First-principles data

crystal	symmetry	method	calculated band gap Eg [eV]
CrF3	R-3c	DFT (PBE)	1.7